DFT results

Compound  System  Theory  d_avg of the bonds involved in the stretching mode [Å]  Cartesian harmonic force constant k coupling the two atoms along their bond [eV/Å²]  Fraction of the band's vibrational character from the assigned motion [%]
alpha-cristobalite SiO2 (101) surface carrying 4.9 × 10¹⁴ single silanols/cm²  band of the Si-O stretch of O bonded to Hf and Si (mixed with the Hf-O stretch of O bonded to Hf and Si; one mode per cell) at the reacting site before the step Hf-O-H* + Hf(NMe2)4 → Hf-O-Hf(NMe2)3* + HNMe2 (earlier: HfCl4 binds at O-H and loses Cl as HCl, then H2O replaces the grafted group's Cl with OH, releasing HCl (three times)), 1.6 nm² cell  r²SCAN+rVV10  1.608  26.6  51